Within RPBE, a (001)-oriented surface of Pd₃As₂Se₄ [Pbca] (slab: large) (remark: relaxed again to a volume 9% larger than its try's) is found to have an adsorption energy of OH by RPBE of 0.85 eV, an adsorption energy of OOH by RPBE of 4.21 eV and an adsorption energy of OH less that of OOH by RPBE of -3.36 eV.
Within RPBE, a (0001)-oriented surface of Mg₂BeB₅ [R-3m] (slab: large) is found to have an adsorption energy of OH by RPBE of -1.63 eV.